When P on Si's site near Si on Nb's site in NbSi2 (P6222) is calculated with PBEsol + defect scattering theory (remark: not checked against measurements; less reliable, as a host atom has left its site; another form has nearly the same energy), the Δρ0,avg/c in the dilute limit is 63.5 μΩ cm per at.%.
When C_i-V_La in LaSi2 (I41/amd) is calculated with RPBE + defect scattering theory (remark: not checked against measurements), the Δρ0,avg/c in the dilute limit is 31.7 μΩ cm per at.%.